Computed values

1. Zr(NMe2)4 adsorbed on bare amorphous InGaZnO4, molecular adsorption, coverage 0.86 nm⁻²: r2SCAN+rVV10 (remark: partly dissociated, with a bond stretched by over 18%; one small patch, and a learned potential made the glass) largest change in C-H bond length on adsorption -0.011 Å
2. Hf(OiPr)4 adsorbed on Ru(0001), with a quarter layer of O in hcp hollows (2×2), coverage 0.57 per nm², intact: r2SCAN+rVV10 largest change in C-H bond length on adsorption 0.027 Å
3. AlMe2Cl adsorbed on bare θ-TaN(0001), ending in Ta, molecular adsorption, coverage 1.12 nm⁻²: r2SCAN+rVV10 (remark: the surface is metastable, as it has a lower form; at best metastable, as a reacted form is lower in r2SCAN+rVV10) largest change in C-H bond length on adsorption 0.038 Å
4. AlMe2Cl adsorbed on bare Ta(110), coverage 0.81 per nm², intact: r2SCAN+rVV10 (remark: at best metastable, as a reacted form is lower in r2SCAN+rVV10) largest change in C-H bond length on adsorption 0.041 Å
5. Ta(NMe2)5 adsorbed on fluorinated monoclinic ZrO2(-111), with 18.0 F per nm², molecular adsorption, coverage 0.75 nm⁻²: r2SCAN+rVV10 (remark: the surface is metastable, as it has a lower form; a bond of the surface opens) largest change in C-H bond length on adsorption 0.017 Å